DFT results

Task: estimate the PBEsol result for tetragonal HgIn₂Se₄ (mercury indium selenide) (space group #82).
Answer: cell parameter a 5.852 Å, lattice constant c 11.55 Å, crystallographic density Dx 6.264 g/cm^3, nearest-neighbor distance averaged over all atoms 2.615 Å and average distance from In to its 4 nearest neighbors 2.609 Å
Experiment gives it a = 5.764, c = 11.8 Å (defect chalcopyrite, 298 K) and a density of 6.3 g/cm³ (defect chalcopyrite).

Task: estimate the LDA result for trigonal Te (tellurium) (space group #152) (1 GPa).
Answer: calculated E_gap 0.0 eV
As measured, Te (P3121) at ambient pressure has a band gap of 0.33 eV (298 K).

Task: estimate the EAM (force field) result for tetragonal Ta₃Mo₅ (space group #115).
Answer: incompressibility 244 GPa

Q: What does MACE-MPA-0 (machine-learned potential) give for tetragonal V₂AuCu (space group #123)?
A: The incompressibility is 157 GPa.

Task: estimate the PBEsol result for zinc-blende ZnS (ε_[110] = +1%, uniaxial).
Answer: calculated minimum vertical band gap 2.042 eV
When unstrained ZnS (zincblende, F-43m) is measured, the band gap is 3.54 eV (300 K, direct).

Task: estimate the r2SCAN result for RbCdIrBr4Cl2 (space group C2) (+3.6% biaxial strain in the (100) plane).
Answer: calculated minimum vertical band gap 2.258 eV

Task: estimate the LDA result for cubic LaNiSb (space group #216).
Answer: formation energy -0.9 eV atom⁻¹

Task: estimate the rVV10 result for orthorhombic GeClI (space group #62) (remark: without LO-TO splitting).
Answer: ω_max(Γ) 261 cm⁻¹

Q: What does MS1 give for CaMg5P4 (space group P-3m1)?
A: The electron effective mass m* is 0.43 m_0.

Task: estimate the PBEsol result for triclinic ordered Hf₀.₇₅Zr₀.₂₅O₂ (space group #1).
Answer: V/N 11 Å³/atom

Q: What does r2SCAN give for monoclinic MgSnN₂ (magnesium tin nitride) (space group #8)?
A: The crystallographic density Dx is 5.076 g/cm^3, the nearest-neighbor distance averaged over all atoms is 2.052 Å, the cell parameter a is 11.28 Å, the lattice parameter b is 3.401 Å, the lattice constant c is 5.925 Å and the ∠(a, c) of the conventional cell is 100.1 °.

Task: estimate the PET-OMAD-S (machine-learned potential) result for rhombohedral ZrNb₄ (space group #166).
Answer: lowest zone-center optical phonon frequency (negative if imaginary) 96.10 cm⁻¹

Q: What does PBEsol+D3 give for BaAuO2 (space group C2/m)?
A: The calculated E_gap is 1.2 eV.

Q: What does r2SCAN give for NiAs-type magnesium selenide (space group #194) ((0001) in-plane biaxial strain of +3%, no out-of-plane cell relaxation)?
A: The calculated E_gap is 2.7 eV.
Measurements on unstrained MgSe (zincblende, F-43m) find a band gap of 4.0 eV.

Q: What does PBEsol give for AlN (space group Fm-3m) (-2% biaxial strain in the (110) plane)?
A: The calculated E_gap is 4.2 eV.
In the lab, unstrained AlN (P63mc) shows a band gap of 6.28 eV.

Task: estimate the HSE06 result for WO3 (space group P-421m).
Answer: cell parameter a 7.542 Å, lattice constant c 3.899 Å, crystallographic density Dx 6.943 g/cm^3 and longest O bond length in the first coordination shell 2.014 Å
Measurements on WO3 (P21/c) find a density of 7.16 g/cm³ (crystalline, approximate).